| crystal | case | theory | remark | Ge 3d5/2 BE (vs. E$_{vac}$ of the adsorbate-free surface, one-point calibration to experiment) [eV] | ΔBE(Ge 3d5/2) vs. the substrate peak [eV] |
|---|---|---|---|---|---|
| bare Ge(100), with buckled dimers (p(2×2)) | surface Ge atom (bonded to 3 Ge, and to O of the adsorbate; 0.6 Å below the adsorbate-free surface's top heavy atom) beside intact adsorbed acetone, coverage 0.78 per nm² | PBEsol ΔSCF on r2SCAN+rVV10 geometries | a 3p hole stands in for the 3d one | 33.92 | 0.09 |
| clean p(2×2)-reconstructed Si$_{0.5}$Ge$_{0.5}$(100) surface with asymmetric dimers | surface Ge atom (bonded to Si and 2 Ge, and to Si of the adsorbate; 0.4 Å below the adsorbate-free surface's top heavy atom) beside intact adsorbed Si2Cl6, adsorbed at a surface density of 0.82 × 10¹⁴ per cm² | HSE06 ΔSCF on r2SCAN+rVV10 geometries | its lab check passed, but had no case like this; one random arrangement of the alloy; a 3p hole stands in for the 3d one; at best metastable, as a reacted form is lower | 34.08 | 0.14 |